We ran ωB97M-V//ωB97X-D3(BJ) on gaseous MoCp2Cl (name: chlorobis(cyclopentadienyl)molybdenum) and found that its ground-state spin multiplicity (2S + 1) is 2.
We ran ωB97M-V//ωB97X-D3(BJ) on gaseous IrMe (name: methyliridium) and found that its ground-state spin multiplicity (2S + 1) is 3.
We ran ωB97M-V//ωB97X-D3(BJ) on gaseous AuBr3 (name: gold tribromide) and found that its ground-state spin multiplicity (2S + 1) is 1.
When gaseous Co(MeCp)(C2H4)2 is calculated with ωB97M-V//PBE0-D3(BJ), the ground-state multiplicity is 1.